potassium copper oxide (K₃Cu₂O₄) (Cmcm), T = 300 K / r²SCAN / cutoff frequency for 50% of the phonon heat transport: 60 1/cm / cutoff frequency for 90% of the phonon heat transport: 287 1/cm